Calculated properties

MnIr3 in Pm-3m, (111) surface, 8.7 Å film | hybrid DFT (HSE06) | electronic density of states near the Fermi level (within about 0.2 eV): 0.694 states/eV per atom | spin polarisation near the Fermi level: 11.88 % | largest on-site spin moment: 4.379 μ_B
RhFeBaP2 in I-4m2, no. 119, (1 0 0) slab, 5.8 Å film | hybrid DFT (HSE06) | electronic density of states near the Fermi level (within about 0.2 eV): 0.193 states/eV per atom | spin polarisation near the Fermi level: -22.12 % | largest on-site spin moment: 2.793 μ_B
Al3Pt2Sr2 in C2/m, no. 12, (0 0 1) slab, 12.9 Å film | DFT (r2SCAN) (remark: doubtful) | electronic density of states near the Fermi level (within about 0.2 eV): 0.346 states/eV per atom
AlGaPdLa in R3m, no. 160, (11-20) slab, 6.4 Å film | DFT-PBEsol | electronic density of states near the Fermi level (within about 0.2 eV): 0.901 states/eV per atom
Sn2Au3Pd4 in C2/m, no. 12 | hybrid DFT (HSE06) | electronic density of states near the Fermi level (within about 0.2 eV): 0.239 states/eV per atom
DyOF in R-3m | WC | electronic density of states near the Fermi level (within about 0.2 eV): 4.481 states/eV per atom | spin polarisation near the Fermi level: -100 % | largest on-site spin moment: 4.890 μ_B
Ba6NO3F2 in C2/m, (010) surface, 17.6 Å film | r²SCAN+D3(BJ)-ATM | electronic density of states near the Fermi level (within about 0.2 eV): 0.259 states/eV per atom
Mn2FeCo, (11-20) film, about 7 Å thick, with Cr for the outermost Mn | DFT (LDA) (remark: doubtful) | electronic density of states near the Fermi level (within about 0.2 eV): 1.472 states/eV per atom | spin polarisation near the Fermi level: -2.35 % | largest on-site spin moment: 2.825 μ_B
GaZr2Y in Cmcm, no. 63, (0 1 0) slab, 10.3 Å film | DFT (r2SCAN) | electronic density of states near the Fermi level (within about 0.2 eV): 1.122 states/eV per atom
AlGa2Ni4Y in R-3m, no. 166, (11-20) slab, 8.0 Å film | hybrid DFT (HSE06) | electronic density of states near the Fermi level (within about 0.2 eV): 0.435 states/eV per atom
Nb2HfGe, thin film exposing the (001) face, about 8 Å thick (on the ordered crystal's own axes), with Ta for the outermost Nb | BEEF-vdW | electronic density of states near the Fermi level (within about 0.2 eV): 0.907 states/eV per atom
SrLa2Cu6 in P6/mmm, (10-10) surface, 6.4 Å film | AM05 | electronic density of states near the Fermi level (within about 0.2 eV): 0.844 states/eV per atom
BaRhIrSn2 in P4/nmm, (100) surface, 6.9 Å film | vdW-DF-cx | electronic density of states near the Fermi level (within about 0.2 eV): 0.597 states/eV per atom
W2NbS3Te3 in Cm, no. 8, atomically thin sheet, 2 layers | rev-vdW-DF2 | electronic density of states near the Fermi level (within about 0.2 eV): 0.422 states/eV per atom
Al5Ag2Ni in R3m, no. 160, (11-20) slab, 5.7 Å film | DFT (LDA) (remark: doubtful: the cells may differ in a second way, such as a distortion that only some of them made, so their differences needn't come from the stated change) | electronic density of states near the Fermi level (within about 0.2 eV): 0.523 states/eV per atom
Au3Ge2 in P-1, no. 2, (0 1 0) slab, 15.8 Å film | DFT (LDA) (remark: doubtful) | electronic density of states near the Fermi level (within about 0.2 eV): 0.408 states/eV per atom
RhRuSrSi2 in I-4m2, no. 119, (1 0 0) slab, 8.3 Å film | DFT (LDA) | electronic density of states near the Fermi level (within about 0.2 eV): 0.562 states/eV per atom
Sn2PdPt3La2 in P3m1, no. 156, (11-20) slab, 6.9 Å film | DFT (r2SCAN) | electronic density of states near the Fermi level (within about 0.2 eV): 0.579 states/eV per atom
Cu2YMg4 in R-3m, no. 166, (10-11) slab, 8.1 Å film | OFR2 | electronic density of states near the Fermi level (within about 0.2 eV): 0.602 states/eV per atom
NbTi2Mg in P4/mmm, no. 123, (1 1 0) slab, 11.7 Å film | mTASK | electronic density of states near the Fermi level (within about 0.2 eV): 1.110 states/eV per atom
TiVW in P4/nmm, (100) surface, 9.3 Å film | hybrid DFT (HSE06) | electronic density of states near the Fermi level (within about 0.2 eV): 0.742 states/eV per atom
GaNiPdMn in I-4m2, no. 119 | r²SCAN+rVV10 | electronic density of states near the Fermi level (within about 0.2 eV): 0.385 states/eV per atom | ⟨v_F⟩: 6.447 10⁵ m/s | spin polarisation near the Fermi level: -0.73 % | largest on-site spin moment: 3.904 μ_B
ZnIn8 in I4/mmm, (110) surface, 14.0 Å film | DFT (LDA) (remark: doubtful) | electronic density of states near the Fermi level (within about 0.2 eV): 0.389 states/eV per atom
AgAl6 in I4/mmm | DFT (LDA) | electronic density of states near the Fermi level (within about 0.2 eV): 0.363 states/eV per atom